Simulation summary

compound; symmetry; method; saturation magnetization [T]; spin polarization P at the Fermi energy [%]
NiPd4Ag; P4/mmm; r²SCAN; 0.24; -45
AgNiPdO4; Imma; r2SCAN+U; 0.14; 100